{"formula": "amorphous Ga2O3", "case": "reaction Ga-O + H2S → Ga-SH + H-O of one molecule with one Ga-O bond, at one 2.01 Å bond picked as typical, with the attacked Ga bonded to 6 O, and the leaving O to 3 Ga at angles of 107° and 131° to the bond", "xc": "r2SCAN on r2SCAN+rVV10 geometries", "remark": "barely checked against measurements; a learned potential made the glass; other bonds change too; probably about 0.2 eV too low, to judge by coupled cluster on molecules; the search is unsure in glasses with a metal", "energy of the transition state with respect to the separated reactants (free molecule and glass) [eV]": 3.14, "Ea (from the molecule's lowest state next to the bond) [eV]": 0.25}
{"formula": "hydroxylated monoclinic HfO2(-111) with terminal and bridging OH densities of 2.3 and 2.3 nm⁻² respectively", "case": "band of the antisymmetric Ru-C stretch of CH bonded to two C and Ru (one mode per cell) at the reacting site after the step O-H* + Ru(EtCp)(dmpd) → O-Ru(EtCp)* + Hdmpd (dmpd = 2,4-dimethylpentadienyl), computational cell 1.3 nm² in area", "xc": "r2SCAN+rVV10", "remark": "such values missed their lab check in r2SCAN+rVV10; the product may have lower forms", "band position (harmonic approximation) [1/cm]": 476, "harmonic frequency ω of the deuterated analog (D for H) [1/cm]": 442}
{"formula": "Ir(111), with a quarter layer of O in fcc hollows (2×2)", "case": "band of the Ir-H stretch of IrH bonded to 9 Ir (one mode per cell) at the reacting site after the step Pt(MeCp)Me3 → C9H15Pt* + H* (Pt(MeCp)Me3 dissociates at a C-H bond of the ring's methyl), 1.0 nm² cell", "xc": "r2SCAN+rVV10", "remark": "the product may have lower forms", "avg. bond length (stretching bonds) [Å]": 1.592, "Cartesian interatomic force constant along the bond [eV/Å²]": 16.5}
{"formula": "amorphous As2Se3", "case": "reaction Se-Se + HCl → Se-Cl + H-Se of one molecule with one Se-Se bond, mean over 2 typical bonds", "xc": "PBE0-D3(BJ) on r2SCAN+rVV10 geometries", "remark": "barely checked against measurements; a learned potential made the glass; probably about 0.2 eV too low, to judge by coupled cluster on molecules; many such bonds gave no path; at some sites a higher saddle may lie on the way", "energy of the transition state with respect to the separated reactants (free molecule and glass) [eV]": 1.33, "Ea (from the molecule's lowest state next to the bond) [eV]": 1.62}
{"formula": "theta-alumina", "case": "N–vacancy complex (N_{O}–V_{Al}), charge +1, spin 1/2, on the Al site with 4 O at a mean 1.77 Å and the O site with 3 Al at a mean 1.83 Å, about C1 symmetry, nucleus: Al with 6 O at 1.85 to 2.00 Å, part of the defect, 2.73 Å from the atom with the most spin", "xc": "DD-PBE0 on HSE06 geometries", "e²qQ/h of ²⁷Al [MHz]": 6.36, "Voronoi atomic spin population ρ [electrons]": 0.000}
{"formula": "platinum silicide (PtSi)", "sg": "#62", "case": "off-center O_Si", "xc": "PBEsol + defect scattering theory", "remark": "not checked against measurements; the crystal distorts easily, so it may depend on the cell; may depend on the cell's size; only metastable, as the same atoms are lower as a pair", "Δρ0,avg/c in the dilute limit [μΩ cm per at.%]": 49.2, "dilute-limit defect resistivity per at.% for current along a [μΩ cm per at.%]": 41.5, "dρ_0,b/dc (c → 0) [μΩ cm per at.%]": 44.6, "Δρ0,c per at.% in the dilute limit [μΩ cm per at.%]": 61.5}
{"formula": "aluminum nitride (AlN)", "case": "C–C complex (C_{N}–C_{N}), charge +4, Cs symmetry, local vibrational mode: the only one, mainly a stretch of C-C", "xc": "DFT (r2SCAN)", "fractional contribution to the mode's kinetic energy from the defect's other carbon atom": 0.51, "fraction of the mode's kinetic energy on one of the two C atoms of the defect": 0.49, "angle between the c axis and the displacement of the other of the two C atoms in the defect [deg]": 37}
{"formula": "reaction SiH3N(CH3)2* → SiH2N(CH3)2* + H* on Si-terminated C54-TiSi2(111) precovered with 3.9 (Cp) per nm²", "case": "slab area 1.82 × 10⁻¹⁴ cm² per cell", "xc": "rev-vdW-DF2", "remark": "this method missed its lab check on clean surfaces' barriers; the layer has a lower arrangement that the search missed; getting through the layer probably has a higher barrier; it binds differently on the clean surface; the clean surface's cell may differ in width", "ΔEa,app (covered − clean), with gas-phase reference states [eV]": 1.20}